| Crystal | Symmetry | Case | Method | Remark | Result |
|---|---|---|---|---|---|
| amorphous HfO2 with 6.7 F atoms/nm² | - | band of the antisymmetric Hf-O stretch of O bonded to three Hf (mixed with the Hf-F stretch of F bonded to Hf; skeletal bend at Hf bonded to F and five O; one mode per cell), computational cell 1.2 nm² in area | rev-vdW-DF2 | such values missed their lab check in r2SCAN+rVV10; one small patch, and a learned potential made the glass | ν̃_harm 673 cm⁻¹ |
| alpha-quartz SiO2 | P3221 | N on O's site next to Sn on Si's site, charge 0, C1 symmetry, local vibrational mode: the only one, mainly a stretch of Si-N, in a phonon gap | HSE06 at r2SCAN's lattice | its lab check passed, but had no case like this | ν_harm 961 cm⁻¹ |
| H/Si(111) at 1 ML coverage (one H atop each surface Si) | - | gain peak (mostly the Si-H stretch of SiH bonded to three Si) in the infrared difference spectrum (after less before, reacting groups only, field normal to the surface, 20 cm-1 line width) of the step Si-H* + MoO2Cl2 → Si-MoO2Cl* + HCl, computational cell 1.2 nm² in area | r2SCAN+rVV10 | the product may have lower forms | ν̃_harm 2174 cm⁻¹ |
| beta-Si3N4 | - | nitrogen-on-silicon antisite, charge +2, Cs symmetry, local vibrational mode: the 3rd highest of 4, mostly of atoms other than the defect's N, in a phonon gap | PBEsol at r2SCAN's lattice | its lab check passed, but had no case like this | ν_harm 836 cm⁻¹ |
| wurtzite GaN | - | hydrogen interstitial paired with a phosphorus-for-nitrogen substitution, charge +1, Cs symmetry, local vibrational mode: the 5th highest of 6 found about its light atoms, mostly of atoms other than the defect's H, in a phonon gap | r2SCAN | its lab check passed, but had no case like this; the structure may be metastable in r2SCAN | ν_harm 443 cm⁻¹; harmonic frequency with the defect's H replaced by D 436 cm⁻¹ |
| hydroxylated monoclinic ZrO2(-111), with 4.5 bridging OH per nm² | - | band of the O-H stretch of weakly hydrogen-bonded OH bonded to two Zr (one mode per cell) at the reacting site after the step O-H* + MoO2Cl2 → O-MoO2Cl* + HCl, 1.3 nm² cell | r2SCAN+rVV10 | such values missed their lab check in r2SCAN+rVV10; the product may have lower forms | ν̃_harm 3682 cm⁻¹; harmonic frequency with H replaced by D 2679 cm⁻¹ |
| hydroxylated (0001) surface of α-Al2O3 at a bridging OH coverage of 15.3 nm⁻² | - | band of the bend of OH bonded to two Al and Mo (the 2nd highest in wavenumber of 4 such; one mode per cell) at the reacting site after the step O-H* + MoOCl4 → O-MoOCl3* + HCl, computational cell 1.4 nm² in area | rev-vdW-DF2 | such values missed their lab check in r2SCAN+rVV10; the product may have lower forms | ν̃_harm 1050 cm⁻¹ |
| 4H-SiC | P63mc | P on Si's site next to interstitial C, 4H polytype, charge +1, Cs symmetry, local vibrational mode: the highest of 4, mainly a stretch of C-C | RPBE at r2SCAN's lattice | the ground state's spin is unsure | ν_harm 1463 cm⁻¹ |
| (2×1)-reconstructed Ge(100) surface with each dimer atom capped by a single H | - | band of the skeletal bend at N bonded to two C and Hf (mixed with the skeletal bend at Hf bonded to Ge and three N; the 2nd highest in wavenumber of 3 such; one mode per cell) at the reacting site after the step Ge-H* + Hf(NEtMe)4 → Ge-Hf(NEtMe)3* + HNEtMe, computational cell 1.3 nm² in area | r2SCAN+rVV10 | the product may have lower forms | ν̃_harm 429 cm⁻¹; harmonic frequency with H replaced by D 379 cm⁻¹ |